First-principles data

HSE run on delafossite silver gallium oxide [R-3m, rhombohedral], [11-20] axis strained uniaxially by -1% finished: lowest optical phonon at the zone centre (negative if imaginary) = 80.59 cm⁻¹
GGA-PBEsol run on triclinic AuCaF5 [P-1, triclinic], biaxially strained by -0.5% in the (001) plane finished: lowest optical phonon at the zone centre (negative if imaginary) = 59.65 cm⁻¹, mean electronic relative permittivity = 2.327, long-wavelength refractive index (mean over directions) = 1.525
GGA-PBEsol run on tetragonal Sc2Ca3O7 [I4/mmm, tetragonal] finished: lowest optical phonon at the zone centre (negative if imaginary) = -132.7 cm⁻¹
MACE-MPA-0 (machine-learned potential) run on tetragonal SnZr2Mg [I4/mmm, tetragonal] finished: lowest optical phonon at the zone centre (negative if imaginary) = 106.1 cm⁻¹
PET-OMat-S (machine-learned potential) run on VTiSiC3 [P3m1] finished: lowest optical phonon at the zone centre (negative if imaginary) = 101.1 cm⁻¹
GGA-PBEsol run on rhombohedral Hg2Cd3S4Se [R3m, rhombohedral] finished: lowest optical phonon at the zone centre (negative if imaginary) = 21.65 cm⁻¹
SevenNet-l3i5 (machine-learned potential) run on rhombohedral RhAgS2 [R-3m, rhombohedral] finished: lowest optical phonon at the zone centre (negative if imaginary) = 52.75 cm⁻¹
r²SCAN run on triclinic Bi2Te2SeS [P-1, triclinic], keeping the Sb2Te2SeS lattice finished: lowest optical phonon at the zone centre (negative if imaginary) = 28.14 cm⁻¹